Simulation summary

At the r2SCAN+rVV10 with HSE06 band edges level, Cmmm Nb5B6(010) on Fm-3m SrSe(100) (remark: this method failed a lab check: a barrier's change between two metals on one substrate) shows an electron barrier of 0.260 eV and a hole barrier of 2.68 eV.